A neutral Au vacancy (V_Au) in L12 Au3Cu (32-atom simulation cell) was studied in r²SCAN, where its near-Fermi-level density of states (DOS, window half-width ≈ 0.4 eV) equals 0.262 states/eV per atom. Within GGA-PBE, ordered TiGe0.5Si1.5 in C2, No. 5 is found to have a near-Fermi-level density of states (DOS, window half-width ≈ 0.2 eV) of 0.355 states/eV per atom. Within PBE+D3(BJ), In3GaTeSe3 in P3m1, No. 156 is found to have a cell length a of 4.043 angstrom and a cell parameter along the c axis of 16.50 angstrom. HfCoB in P-62m was studied in PW91 (remark: doubtful: the average over energy may be far from the value at the Fermi level itself, and can even change the other way), where its near-Fermi-level density of states (DOS, window half-width ≈ 0.4 eV) equals 0.431 states/eV per atom.